Simulation summary

SevenNet-l3i5 (machine-learned potential) predicts that a monoclinic TaNbC2(010) slab (C2/m) (slab thickness = 6.3 Å) has a γ_surf of 2.47 J m-2.
PET-OMat-S (machine-learned potential) gives the (101) surface of RuNiSi4 (P4/mmm) (9.5 Å film) a γ_surf of 1.14 J m-2.
BLYP gives an orthorhombic CoCu3(110) slab (Pmmm) (slab thickness = 4.1 Å) (remark: doubtful: it includes the strain energy of another functional's geometry) a γ_surf of 1.21 J m-2.
DFT-PBE predicts that an orthorhombic TiNiSi2(100) slab (Pmn21) (slab thickness = 7.6 Å) has a γ_surf of 1.35 J m-2.
PET-OMat-S (machine-learned potential) gives a trigonal PbSiGe2(11-20) slab (P3m1) (slab thickness = 4.1 Å) a γ_surf of 0.50 J m-2.
DFT-PBEsol predicts that the (001) surface of Ag2In5 (C2/m) (14.2 Å film) has a γ_surf of 0.52 J m-2.
DFT-PBE gives a C16 Zr2Ni(101) slab (I4/mcm) (slab thickness = 6.1 Å) a γ_surf of 1.73 J m-2.
DFT-PBEsol predicts that a w-boron nitride(11-20) slab (slab thickness = 7.6 Å) has a γ_surf of 2.56 J m-2.
r2SCAN+rVV10 gives the (100) surface of LaFeSi (P4/nmm) (6.1 Å film) (remark: doubtful: it includes the strain energy of another functional's geometry) a γ_surf of 1.32 J m-2.
DFT-PBEsol gives a δ-tungsten mononitride(11-20) slab (P-6m2) (slab thickness = 4.3 Å) a γ_surf of 2.28 J m-2.
PET-MAD-S 1.6 (machine-learned potential) gives an orthorhombic Cd2Zn3Se4Te(100) slab (Imm2) (slab thickness = 8.5 Å) a γ_surf of 0.34 J m-2.
DFT-PBE predicts that the (11-20) facet of rhombohedral TlBiSe2 (thallium bismuth selenide) (R-3m) (slab thickness = 4.3 Å) has a γ_surf of 0.18 J m-2.
DFT-PBE predicts that an orthorhombic CuAl4(110) slab (Immm) (slab thickness = 9.0 Å) (remark: doubtful: it includes the strain energy of another functional's geometry) has a γ_surf of 0.78 J m-2.
MACE-MPA-0 (machine-learned potential) predicts that a cubic Mg3Cd(111) slab (Pm-3m) (slab thickness = 5.1 Å) has a γ_surf of 0.53 J m-2.
RPBE gives an orthorhombic Al3P2As(100) slab (Pmn21) (slab thickness = 7.9 Å) (remark: doubtful: it includes the strain energy of another functional's geometry) a γ_surf of 0.71 J m-2.
PET-OMat-S (machine-learned potential) predicts that an orthorhombic Hf4ZrC2N3(010) slab (Imm2) (slab thickness = 9.2 Å) has a γ_surf of 1.30 J m-2.
DFT-r2SCAN predicts that the (11-20) surface of CdHgZn3S5 (R3m) (5.9 Å film) (remark: doubtful: it includes the strain energy of another functional's geometry) has a γ_surf of 0.43 J m-2.
DFT-PBE predicts that the (100) surface of MnP-type NiSi (Pnma) (5.2 Å film) has a γ_surf of 2.05 J m-2.
DFT (LDA) gives the (110) surface of SnSiO4 (C2221) (15.3 Å film) (remark: doubtful: it includes the strain energy of another functional's geometry) a γ_surf of 0.65 J m-2.
PET-OMat-S (machine-learned potential) predicts that a NiAs-type nickel(II) telluride(10-10) slab (P63/mmc) (slab thickness = 10.3 Å) has a γ_surf of 0.45 J m-2.
DFT-r2SCAN predicts that a bcc indium(111) slab (slab thickness = 7.7 Å) (remark: doubtful: it includes the strain energy of another functional's geometry) has a γ_surf of 0.33 J m-2. As measured, In (I4/mmm) has a mean surface energy of 0.63 J/m² (generally measured just below melting point).
SevenNet-0 (machine-learned potential) gives a monoclinic CoAuSb4(110) slab (P2/m) (slab thickness = 6.3 Å) a γ_surf of 0.29 J m-2.
DFT-PBEsol gives the (11-20) surface of CoCuSi4 (R-3m) (7.7 Å film) a γ_surf of 1.32 J m-2.
PET-OMat-S+D3(BJ) (machine-learned potential) gives an orthorhombic Hg2ZnTeS2(100) slab (Imm2) (slab thickness = 4.3 Å) a γ_surf of 0.31 J m-2.
DFT-PBEsol gives the (001) facet of cubic Ta (tantalum) (Im-3m) (slab thickness = 16.4 Å) a γ_surf of 2.80 J m-2. As measured, Ta (bcc, Im-3m) has a mean surface energy of 2.8 J/m².
r2SCAN+rVV10 gives a rhombohedral PbSnSSe(11-20) slab (R3m) (slab thickness = 4.3 Å) (remark: doubtful: it includes the strain energy of another functional's geometry) a γ_surf of 0.29 J m-2.
DFT-r2SCAN gives an orthorhombic Pt2GeSi(100) slab (Pmma) (slab thickness = 4.9 Å) a γ_surf of 0.67 J m-2.
PBE+D3(BJ) gives the (010) surface of GaAl2P3 (Cc) (5.8 Å film) (remark: doubtful: it includes the strain energy of another functional's geometry) a γ_surf of 1.12 J m-2.
PET-OMat-S (machine-learned potential) predicts that a tetragonal Co2Sb(100) slab (P4/nmm) (slab thickness = 7.4 Å) has a γ_surf of 1.20 J m-2.
DFT-PBE gives the (110) surface of TaCoSb (F-43m) (4.2 Å film) a γ_surf of 1.29 J m-2.
DFT-PBEsol predicts that a monoclinic MgAl(001) slab (P2/m) (slab thickness = 15.1 Å) has a γ_surf of 0.62 J m-2.
PET-OMat-S (machine-learned potential) predicts that a rhombohedral Pb5S3SeTe(11-20) slab (R3m) (slab thickness = 6.4 Å) has a γ_surf of 0.41 J m-2.